formula & space group & case & theory & remark & result & measured \\
\hline
LiAg7 & Fm-3m & Au substituting for Ag (next to 12 Ag), 1 in 28 & DFT (LDA) & - & substitution energy E_sub -0.19 eV & - \\
NiAl & - & (110) slab, ca. 10 Å thick, outermost aluminum exchanged for iron & RPBE & - & workfunction 4.21 eV & - \\
In & P63/mmc & (0001) surface, 5.5 Å film & PBEsol+D3(BJ) & - & density of electronic states g(E) within roughly 0.2 eV on either side of the Fermi level 0.618 states/eV per atom & - \\
Si4H & - & sheet, with F for the outermost H & DFT-r2SCAN & - & valence band maximum below the vacuum level 6.74 eV & - \\
ordered Si0.5Ge0.5 & P-3m1 & aluminum substituting for silicon (next to 4 Si), site fraction 1/16 & GFN1-xTB (tight binding) & - & calculated highest occupied to lowest unoccupied eigenvalue gap 0.000 eV & - \\
HfZr3O8 & I-42m & neutral F interstitial, 24-atom cell & DFT-PBE & - & largest host-atom relaxation distance 1.132 angstrom & - \\
(100)-oriented B31 NiSi surface & - & 5.2 Å slab & revPBE & - & workfunction 4.70 eV & NiSi (Pnma): work function 4.82 eV \\
Nb2Mn & P-3m1 & (0001) surface, 11.4 Å film & SevenNet-0 (machine-learned potential) & - & specific surface energy 2.19 J m-2 & - \\
WSSe & - & nitrogen substituting for sulfur in a sheet, site fraction 1/12 & DFT-r2SCAN & - & total spin magnetic moment of the cell 1 μ_B; max. atomic spin moment m_s 0.235 μ_B & - \\
TaRhTe4 & Pmn2_1 & freestanding sheet, N = 2 layers & PBE+D3(BJ) & doubtful & density of electronic states g(E) within roughly 0.2 eV on either side of the Fermi level 0.165 states/eV per atom & - \\
Fe2CoNi & P4/mmm & (110) surface, 8.2 Å film & DFT-PBE & - & net magnetic moment μ 2.00 Bohr magnetons per atom & - \\
Mg2InGa3O8 & R-3m & - & HSE06@PBE & - & calculated electronic band gap 4.04 eV & - \\
(11-20)-oriented Sn2GeSTe2 surface & P3m1 & 6.3 Å slab & DFT-PBEsol & - & specific surface energy 0.40 J m-2 & - \\
Si2CGe & R3m & neutral germanium vacancy defect, 28-site supercell & GFN1-xTB (tight binding) & - & density of electronic states g(E) within roughly 0.4 eV on either side of the Fermi level 0.110 states/eV per atom & - \\
In4Se3S & Pmn21 & sheet, 2 layers & HSE06@PBE & doubtful & valence band maximum below the vacuum level 6.22 eV & - \\
(001)-oriented rock-salt ZnO surface & Fm-3m & 6.4 Å slab & MS2 & - & EA 4.31 eV & ZnO (P63mc): electron affinity 4.35 eV (approximate) \\